compound, space group, method, theoretical band-gap energy [eV]
In3BP4, Pmm2, r2SCANh, 1.17